Q: What does DFT-r2SCAN give for Pd<sub>8</sub>Au<sub>2</sub>Ge in No. 12?
A: The imaginary part of the interband dielectric function at 3 eV is 11 and the imaginary part of the interband dielectric function at 5 eV is 5.4.

Q: What does r2SCAN+U give for Cu3Mn5Cl16 in Cm?
A: The E<sub>f</sub> is -1.3 eV atom⁻¹.

Q: What does DFT-r2SCAN give for Rb2CaZnF6 in Fm-3m?
A: The electron density-of-states effective mass is 0.51 mₑ, the effective conduction band density of states (300 K) is 9e+18 per cm³, the energy separation to the next conduction band is 2.60 eV, the effective mass of a hole (m*<sub>h</sub>) is 3.1 mₑ, the m*<sub>DOS</sub>,h is 19 mₑ and the effective DOS N<sub>v</sub> (T = 300 K) is 2.1e+21 per cm³.

Q: What does DFT-r2SCAN give for TiNiCu in No. 62?
A: The number of electrons in occupied 3d states per Ti atom is 3.0, the occupied Ti 3d band centre relative to E<sub>F</sub> is -2.28 eV, the number of electrons in occupied 3d states per Ni atom is 8.8, the occupied Ni 3d band centre relative to E<sub>F</sub> is -2.08 eV, the number of electrons in occupied 3d states per Cu atom is 9.7 and the occupied Cu 3d band centre relative to E<sub>F</sub> is -3.58 eV.

Q: What does DFT-r2SCAN give for Ca<sub>2</sub>HfZrN<sub>4</sub> in No. 10?
A: The elastic constant C<sub>46</sub> is 2.7 GPa.

Q: What does r2SCAN+rVV10 give for Cs<sub>3</sub>Np<sub>3</sub>SnS<sub>8</sub> in No. 166?
A: The N(E<sub>F</sub>) is 0.32 per eV per atom.

Q: What does DFT-r2SCAN give for Fe<sub>6</sub>CoPt in No. 123?
A: The density of states at the Fermi energy including spin-orbit interaction is 0.39 per eV per atom and the spin-orbit-corrected cohesive energy E<sub>coh</sub> is 4.84 eV atom⁻¹.

Q: What does DFT-r2SCAN give for CaLaPd5Sn2 in P4/mmm?
A: The dip position in the reflection spectrum is 690 nm and the dip reflectivity R<sub>dip</sub> is 46 %.

Q: What does DFT-r2SCAN give for Sr<sub>2</sub>Cu<sub>3</sub>InSn<sub>4</sub> in No. 115?
A: The shear modulus G is 26.1 GPa, the Young's modulus E is 68.4 GPa, the Poisson's ratio (μ) is 0.31, the mass density is 6.74 g/cm³, the incompressibility K is 60.0 GPa and the Ranganathan–Ostoja-Starzewski anisotropy index is 0.10.

Task: estimate the DFT-r2SCAN result for Sr<sub>3</sub>RhSn<sub>3</sub> in No. 12.
Answer: bulk modulus K 44 GPa

Task: estimate the DFT-HSE06 result for cesium hexafluoroscandate in No. 14.
Answer: calculated band gap 8.5 eV

Q: What does DFT-r2SCAN give for YCr<sub>2</sub>C<sub>2</sub> in No. 70?
A: The highest spin moment in any atom-centred sphere is 1.24 μB and the energy difference E<sub>non</sub>-AM − E<sub>AM</sub> between the most stable non-altermagnetic and altermagnetic orders is -80 meV per magnetic atom.

Q: What does r2SCAN with spin–orbit coupling give for HgGa4P4Se in R3m?
A: The hole-band spin splitting is 0.00 meV, the conduction-band spin splitting is 0.00 meV and the spin-splitting parameter α of the conduction band is 0.08 eV Å.

Q: What does DFT-r2SCAN give for LaMg<sub>2</sub>Pd<sub>2</sub> in No. 139 (remark: metallic, and in good metals electrons carry most of the heat)?
A: The electronic heat conductivity λ<sub>e</sub> at 300 K by the Wiedemann–Franz–Lorenz law is 52 W m-1 K-1, the K/μ is 3.90, the longitudinal speed of sound is 4.01 km s⁻¹, the v<sub>t</sub> is 1.75 km s⁻¹, the average sound velocity is 1.98 km s⁻¹, the Debye temp. is 212 K and the minimum lattice contribution to the thermal conductivity is 0.54 W m-1 K-1.

Task: estimate the DFT-r2SCAN result for HoNiSn in P-62m.
Answer: E<sub>f</sub> -0.7 eV atom⁻¹

Q: What does DFT-r2SCAN give for SrLaAuSi<sub>3</sub> in No. 69 (remark: metallic, and in good metals electrons carry most of the heat)?
A: The K/μ is 1.48, the longitudinal speed of sound is 5.06 km s⁻¹, the v<sub>t</sub> is 3.02 km s⁻¹, the average sound velocity is 3.34 km s⁻¹, the Debye temp. is 351 K and the minimum lattice contribution to the thermal conductivity is 0.77 W m-1 K-1.

Task: estimate the r2SCAN+rVV10 result for Sr<sub>3</sub>P in No. 166.
Answer: net magnetic moment μ 0.2 μ_B/atom

Q: What does r2SCAN+rVV10 give for Ni2MnTe6 in C2/m?
A: The number of electrons in occupied 5p states per Te atom is 4.3 and the occupied Te 5p band centre relative to E<sub>F</sub> is -3.27 eV.

Task: estimate the DFT-r2SCAN result for NaLuCu2P2 in P-3m1.
Answer: maximum ρλ over the transport axes 98.7 ×10⁻¹⁶ Ω m²

Q: What does r2SCAN+rVV10 give for Cs2PdCl4 in P4/mmm?
A: The K/μ is 1.76, the longitudinal speed of sound is 2.60 km s⁻¹, the v<sub>t</sub> is 1.48 km s⁻¹, the average sound velocity is 1.64 km s⁻¹, the Debye temp. is 148 K and the minimum lattice contribution to the thermal conductivity is 0.28 W m-1 K-1.

Task: estimate the DFT-HSE06 result for CsCrP<sub>2</sub>SeS<sub>6</sub> in No. 5.
Answer: calculated E<sub>g</sub>^dir 3.11 eV

Task: estimate the DFT-r2SCAN result for MgGeP in P-3m1.
Answer: maximum ρλ over the transport axes 312 ×10⁻¹⁶ Ω m²

Task: estimate the r2SCAN+rVV10 shifted to the HSE06 gap result for K<sub>5</sub>SrNbP<sub>4</sub> in No. 9.
Answer: calculated E<sub>onset</sub> − E<sub>g</sub> 0.12 eV, direct-transition absorption onset at α = 10 × 10⁴ cm⁻¹ 2.40 eV, direct absorption coefficient at 589 nm 1.6 per μm and limiting efficiency of a 0.5-micrometre-thick solar cell based on the direct absorption spectrum 19.7 %

Q: What does r2SCAN+U give for the rubidium potassium neptunium bromide RbK₂NpBr₆ in P2₁/c?
A: The valence band edge splitting ΔE<sub>v</sub> between spin channels is 1.58 eV and the spin splitting between the conduction band edges is 0.76 eV.